α-cristobalite SiO2(101) with 4.9 NH2 per nm², reaction Mo(CO)6 → MoC6O6(NH2)* (in which the surface's Si-N bond parts, with what it took from the surface in brackets), 1.63 nm² cell by ωB97M-V//r²SCAN+rVV10 (remark: not checked against measurements; the slab has a lower form; the surface is metastable, as it has a lower form) -> adsorbed-product state energy with respect to the isolated reactants -0.21 eV
amorphous HfO2 substrate with 6.7 OH sites per square nanometer bearing the surface-bound WCl4 and Cl fragments of a dissociated WCl5 molecule, reaction WCl4* + H2 → WHCl3* + HCl, 1.19 nm² supercell, gas pressure 10 Pa by transition-state theory on HSE06-D3(BJ)//r²SCAN+rVV10 (remark: not checked against measurements; one patch of a glass that a learned potential made) -> log10 of the net rate per site in s⁻¹ at 150 °C, ignoring competing reactions -12.1, log10 of the net rate per site in s⁻¹ at 250 °C, ignoring competing reactions -9.3, log10 of the net rate per site in s⁻¹ at 350 °C, ignoring competing reactions -7.4, log10 of the net rate per site in s⁻¹ at 450 °C, ignoring competing reactions -6.0
bare Cu(111), reaction HfCp2Me2 → HfC11H13* + CH3* (HfCp2Me2 = bis(cyclopentadienyl)dimethylhafnium) at a full inhibitor layer of acetylacetone (enol) (bound by Hacac → C5H7O2* + ½ H2; 2.7 per nm²), less one molecule per cell,, 1.48 nm² cell by r²SCAN+rVV10 (remark: not checked against measurements; the inhibitors move aside, over an unknown barrier) -> adsorbed-product state energy with respect to the isolated reactants -0.68 eV
pristine (100) surface of TiN, reaction [C2H3O2]* + Ru(cymene)(chd) → [C2H3O2]Ru(cymene)* + chd (Ru(cymene)(chd) = (1,3-cyclohexadiene)(p-cymene)ruthenium) at a full inhibitor layer of acetic acid (bound by AcOH → C2H3O2* + ½ H2; 5.6 per nm²), 1.78 nm² supercell by optB88-vdW//r²SCAN+rVV10 (remark: not checked against measurements; from a constrained structure, not a true saddle; its electronic state is in doubt) -> energy of the transition state with respect to the separated reactants 4.19 eV, activation barrier relative to the adsorbed state 5.02 eV
clean (110) facet of W, reaction C3H4F3S* → C3H4F3* + S* at a full inhibitor layer of CF3C2H4SH (bound by CF3C2H4SH → C3H4SF3* + ½ H2; 6.1 per nm²), 1.48 nm² supercell by rev-vdW-DF2//r²SCAN+rVV10 (remark: r2SCAN+rVV10 missed its lab check on layers' densities and losses; the top and products are at different molecules of the layer) -> activation barrier 0.50 eV
clean (0001) facet of Ru, reaction HfCp(NMe2)3 → C11H22HfN3* + H* (by C-H scission; HfCp(NMe2)3 = (cyclopentadienyl)tris(dimethylamido)hafnium) at a full inhibitor layer of butyltrihydroxysilane (bound by Si(nBu)(OH)3 → SiC4H11O3* + ½ H2; 5.1 per nm²), 1.57 nm² supercell by rev-vdW-DF2//r²SCAN+rVV10 (remark: not checked against measurements; from a constrained structure, not a true saddle) -> energy of the transition state with respect to the separated reactants 6.40 eV, activation barrier relative to the adsorbed state 7.04 eV, increase in TS energy caused by the inhibitor, relative to the uninhibited surface, each at its best site 8.73 eV